First-principles data

[PET-OMat-S (machine-learned potential)] InPd4BiSb2 in Cm, Cm order: isotropic aggregate V_S = 1.534 km s⁻¹, Debye temperature Θ_D from the average sound velocity = 185.7 K
[MACE-MPA-0 (machine-learned potential)] MgGaAlS3Se in Cc, monoclinic: isotropic aggregate V_S = 2.545 km s⁻¹, Debye temperature Θ_D from the average sound velocity = 294.2 K
[PBEsol] Fe6IrGa in R-3m: isotropic aggregate V_S = 2.683 km s⁻¹, Debye temperature Θ_D from the average sound velocity = 393.2 K
[MACE-MPA-0 (machine-learned potential)] Ta2Ag9Ni in I4/mmm, tetragonal, I4/mmm chemical order, 67% hetero-pairs: isotropic aggregate V_S = 1.703 km s⁻¹, Debye temperature Θ_D from the average sound velocity = 219.9 K
[vdW-DF2] Mg3ZnSTeSe2 in Amm2, orthorhombic: isotropic aggregate V_S = 2.293 km s⁻¹, Debye temperature Θ_D from the average sound velocity = 251.1 K
[MACE-MPA-0 (machine-learned potential)] NbCo3NiAg in Cc, monoclinic: isotropic aggregate V_S = 3.044 km s⁻¹, Debye temperature Θ_D from the average sound velocity = 433.0 K
[PBEsol] Mg2Hg2ZnSe5 in Imm2, orthorhombic: isotropic aggregate V_S = 1.678 km s⁻¹, Debye temperature Θ_D from the average sound velocity = 188.8 K
[PBEsol] GaSiP in R3m, rhombohedral: isotropic aggregate V_S = 3.946 km s⁻¹, Debye temperature Θ_D from the average sound velocity = 479.2 K
[PBEsol] Sr2NiO3Cl in P4/nmm, tetragonal: isotropic aggregate V_S = 2.897 km s⁻¹, Debye temperature Θ_D from the average sound velocity = 388.5 K
[PBEsol] YPdAu4 in F-43m, cubic: isotropic aggregate V_S = 1.810 km s⁻¹, Debye temperature Θ_D from the average sound velocity = 228.8 K
[EAM (force field)] Ti5CuNi2 in P4/mmm, tetragonal: isotropic aggregate V_S = 2.385 km s⁻¹, Debye temperature Θ_D from the average sound velocity = 322.6 K
[PBEsol] LiAgPb2S3 in Cm, monoclinic: isotropic aggregate V_S = 1.567 km s⁻¹, Debye temperature Θ_D from the average sound velocity = 183.3 K
[PBEsol] MnRu3Ga4 in P4/mmm, tetragonal, at the lattice parameters of MnFe3Ga4: isotropic aggregate V_S = 3.470 km s⁻¹, Debye temperature Θ_D from the average sound velocity = 507.6 K
[PBEsol] NbRu2Al in Pm-3m: isotropic aggregate V_S = 3.473 km s⁻¹, Debye temperature Θ_D from the average sound velocity = 474.8 K
[PET-OMat-S (machine-learned potential)] MgCdHgS3 in C222, orthorhombic: isotropic aggregate V_S = 1.949 km s⁻¹, Debye temperature Θ_D from the average sound velocity = 222.0 K
[PBEsol] Li3AuI4 in Amm2, orthorhombic: isotropic aggregate V_S = 1.044 km s⁻¹, Debye temperature Θ_D from the average sound velocity = 110.8 K